Simulation summary

SrCoGe2(11-20) slab [R-3m], t_film = 6.0 Å by PET-OMat-S (machine-learned potential) -> surface energy 0.81 J/m2
VB3(11-20) slab [R-3m], t_film = 7.3 Å by PET-MAD-S 1.6 (machine-learned potential) -> surface energy 3.13 J/m2
SnS [P4/nmm], (001) surface, 5.7 Å film by MACE-MPA-0 (machine-learned potential) -> surface energy 0.00 J/m2
HfPt2Cu [I4/mmm], (100) surface, 7.9 Å film by r2SCAN -> surface energy 2.41 J/m2